Simulation summary

Pt(CH3C(O)CHC(CH2)O)(acac)* → Pt(acac)* + CH3C(O)CHC(CH2)O* on the Pt(111) surface, acac: acetylacetonate by rev-vdW-DF2 (remark: DFT didn't follow the whole path; the saddle is mainly another motion than the bond's breaking) => Pt-O distance in the transition state (breaking bond) 3.10 Å, magnitude of the transition state's imaginary frequency (rigid slab) 88 cm-1, net Bader charge on the adsorbate in the transition state 0.00 e, zero-point correction to the forward barrier -0.09 eV